Q: What does r2SCAN give for the (100) surface of tetragonal Mg₆CuZn (I4/mmm) (slab thickness = 6.6 Å)?
A: The E_vac − EF is 3.83 eV.

Q: What does PBEsol give for the (110) surface of HfZrO4 (I41/amd) (5.3 Å film)?
A: The CBM depth below vacuum is 2.06 eV.

Task: estimate the HISS result for the (100) surface of tetragonal Na₂LiPSe₄ (I4̄) (slab thickness = 10.7 Å).
Answer: calculated min. direct gap 3.000 eV

Q: What does r2SCAN give for a neutral Ga vacancy (V_Ga) in tetragonal CoGa₄Al (I4/mcm) (24-site supercell)?
A: The average DOS within approximately ±0.4 eV of the Fermi level is 0.367 states/eV per atom.

Q: What does PBEsol give for a neutral native Rb interstitial (Rbᵢ) in cubic Rb₂PdH₆ (Fm3̄m) (36-site supercell) (remark: doubtful)?
A: The total spin magnetic moment of the cell is 0.105 μB and the largest local magnetic moment (spin contribution) is 0.010 μB.

Task: estimate the HSE06+D3(BJ) result for a Nb-for-Hf substitution (Nb_Hf) in monoclinic hafnium tritelluride (HfTe₃) (P2₁/m) (1 out of 8).
Answer: average DOS within approximately ±0.4 eV of the Fermi level 0.217 states/eV per atom

Task: estimate the r2SCAN result for a neutral Ag-on-Te antisite defect (Ag_Te) (next to 5 Ag and 1 Bi) in monoclinic Ag₃BiTe₄ (C2/m) (24-atom cell, chemical potentials of the pure elements).
Answer: E_form 1.07 eV

Q: What does PBEsol+D3(BJ) give for the (010) surface of SrBiO2Br (P21/m) (6.4 Å film) (remark: doubtful: it includes the strain energy of another functional's geometry)?
A: The surface energy γ is 0.82 J/m².

Q: What does r²SCAN+SOC give for a W-for-Zr substitution (W_Zr) in trigonal Hf₃ZrN₂ (P3̄m1) (1 out of 6) (remark: doubtful: it includes the strain energy of another functional's geometry)?
A: The substitution energy E_sub is 1.74 eV.

Q: What does r²SCAN+SOC give for Ga substituting for Sn (next to 1 Ge and 3 Sn) in Sn5Ge2Si5 (Pm) (1 in 10) (remark: doubtful: it includes the strain energy of another functional's geometry)?
A: The substitution energy E_sub is -0.38 eV.

Task: estimate the PET-OMat-S (machine-learned potential) result for monoclinic Sr₆GeN₂ (C2/m).
Answer: bulk modulus B0 29 GPa

Task: estimate the r2SCAN result for tetragonal Ti₂Co₂Cu (P4/mbm).
Answer: mean atomic volume 13.0 Å3/atom